DFT results

We ran PBEsol on a neutral iridium-site vacancy in Sr-Ir-In compound SrIrIn6 [Pmma, no. 51] (32-atom supercell) and found that its density of states within about 0.4 eV of the Fermi level is 0.384 states/eV per atom.
When the (10-11) surface plane of Mn-Sn compound MnSn [P6/mmm, no. 191] (film thickness 7.4 Å) is calculated with r²SCAN, the density of states within about 0.2 eV of the Fermi level is 0.557 states/eV per atom, the spin polarisation near the Fermi level is -19.80 % and the largest spin moment on one atom is 4.128 μB.
When the (100) surface plane of Pd-Cu-In compound Pd2CuIn [I4/mmm, no. 139] (film thickness 6.1 Å) is calculated with r2SCAN+SOC, the surface energy is 1.39 J/m².
We ran r²SCAN on the (11-20) surface plane of Sc-Hf-Zr compound ScHf2Zr4 [R-3m, no. 166] (film thickness 4.8 Å) and found that its work function is 3.11 eV.
When the (110) surface plane of Ta-Nb-Al compound TaNb2Al [P4/mmm, no. 123] (film thickness 4.8 Å) is calculated with HSE06 (remark: doubtful: it includes the strain energy of another functional's geometry), the surface energy is 2.28 J/m².
When molybdic anhydride [Pnna, no. 52] is calculated with revM06, the calculated widest gap near the Fermi level is 5.071 eV and the calculated gap between filled and empty levels is 5.071 eV. Measurements on MoO3 (Pnma) find an optical gap of 3.05 eV (direct edge, optical spectra).
We ran rev-vdW-DF2 on SnPb5O8 [P-1] and found that its mean electron mass is 1.17 electron masses.
We ran PBEsol on silver incorporated on the nickel sublattice (site 2 of 2) in Ni-Zn-Sn compound Ni6ZnSn [P-6m2, no. 187] (site fraction 1/18) (remark: doubtful) and found that its spin polarisation near the Fermi level is -10.70 % and its net spin moment of the cell is 1.627 μB.
When the (10-10) surface plane of Ti-Ni compound TiNi2 [P6_3/mmc, no. 194] (film thickness 8.1 Å) is calculated with r2SCAN+rVV10, the surface energy is 2.65 J/m².
We ran PBEsol on the Ba-Pt-Al compound BaPt2Al2 [P4/nmm, no. 129] and found that its energy of formation is -0.84 eV per atom.
When the Ru-Co-Al compound Ru2CoAl2 [I4/mmm, no. 139] is calculated with PET-OMat-S (machine-learned potential), the energy of formation is -0.23 eV per atom.
We ran MGGAC on RbGeO6I (11-20) [P312, no. 149] (film thickness 5.1 Å) and found that its calculated smallest direct gap is 2.328 eV.
When Ba4Pt4In2SnPbGe8 [I4mm, no. 107] is calculated with r²SCAN, the volume is 23.7 Å³ per atom.
When MnSe [Amm2] is calculated with PBEsol+U, the largest spin moment on one atom is 4.479 μB.
We ran HSE06 on a neutral copper-site vacancy in K2CuP (potassium copper phosphide) [Cmcm, no. 63] (32-atom supercell) (remark: doubtful: a hybrid seldom loses a moment, so this one has probably kept a false state from its start) and found that its calculated widest gap near the Fermi level is 1.536 eV, its calculated gap between filled and empty levels is 0.000 eV, its net spin moment of the cell is 0.000 μB and its largest spin moment on one atom is 0.000 μB.
When the (100) surface plane of CsCuF3 (cesium copper fluoride) [I4/mcm, no. 140] (film thickness 6.5 Å) is calculated with r²SCAN, the work function is 5.58 eV.
We ran HSEsol on Cd2Hg3ZnSe6 (cadmium mercury zinc selenide) [P3m1, no. 156] and found that its calculated widest gap near the Fermi level is 0.449 eV and its calculated gap between filled and empty levels is 0.449 eV.
We ran r2SCAN+D3(BJ)-ATM on As substituting for W in wolframite-type MgWO4 [P2/c] (1 in 8) and found that its net spin moment of the cell is 1 μB and its largest spin moment on one atom is 0.390 μB.
We ran AM05 on a neutral indium-site vacancy in Hf-Rh-In compound Hf3Rh2In3 [P31m, no. 157] (48-atom supercell) and found that its density of states within about 0.4 eV of the Fermi level is 0.503 states/eV per atom.
When a neutral Ga vacancy in GaNbO4 [I41md] (36-atom cell) is calculated with GW (G₀W₀@r2SCAN) (remark: doubtful), the calculated widest gap near the Fermi level is 1.489 eV.
When a neutral magnesium-site vacancy (12-fold site) in Mg-Zn-In compound Mg6ZnIn2 [P-62m, no. 189] (27-atom supercell) is calculated with vdW-DF2, the density of states within about 0.4 eV of the Fermi level is 0.407 states/eV per atom.
When CdAt2 [Fdd2, no. 43] is calculated with HISS+SOC, the mean electron mass is 0.15 electron masses.
When the Li-Cu-Zn compound LiCu4Zn4 [I4/mmm, no. 139] is calculated with r²SCAN, the density is 7.715 g/cm³, the mean distance to the nearest neighbour is 2.572 Å, the lattice constant a is 7.828 Å, the lattice constant c is 3.671 Å and the mean distance from Cu to its 12 nearest neighbours is 2.596 Å.
When a neutral titanium-site vacancy (site 3 of 3) in Ti-Ir-In compound Ti3Ir4In [P4/mmm, no. 123] (supercell size: 32 atoms, reference: pure elements) is calculated with r2SCAN+SOC (remark: doubtful: it includes the strain energy of another functional's geometry), the defect formation energy is 3.29 eV.